At the PBEsol level, ordered ZnS0.25Se0.75 in Cm, No. 8 shows a mean bond length between the Zn site and its 4 nearest neighbours of 2.413 Å.